Crystal	Case	Theory	Remark	Electron affinity (EA) based on the bulk conduction band edge, on the face with positive polarisation charge [eV]	Bulk-referenced electron affinity (negative polarization face) [eV]
freestanding (011)-oriented HfO2 thin film 10 cation layers thick, cut from the ferroelectric orthorhombic Pca2_1 phase	polar axis along c, clean surfaces	one-shot HSE06 on r2SCAN+rVV10 orbitals and geometries	not checked against measurements; it may have no barrier to the lower form; only metastable; the k-mesh can miss a band edge	-0.55	2.38